DFT results

MgZnSeTe (space group R3m) (+0.8% (0001) biaxial strain) was studied in DFT-PBEsol (remark: without LO-TO splitting), where its top zone-centre optical mode equals 267 cm-1.
Within DFT-PBEsol, NaLiRaSnSe4 (space group I-4) (+3.6% strain applied along the [001] axis) is found to have an average volume per atom of 29.0 Å³ per atom.
ZrAuAg4 (space group P6/mmm) was studied in r2SCAN+SOC, where its D(E) averaged from about 0.2 eV below to about 0.2 eV above EF equals 0.534 states/eV per atom.
Pd2Ag2Al (space group I4/mmm) was studied in DFT-PBEsol, where its heat of formation equals -0.49 eV per atom.